DFT results

| formula | symmetry | system | functional | EPC constant λ | conduction-electron mean free path at 300 K [nm] |
|---|---|---|---|---|---|
| orthorhombic NiGe | Pnma | +3% strain along the [010] axis, no transverse cell relaxation | DFT (PBEsol) | 0.206 | 13.14 |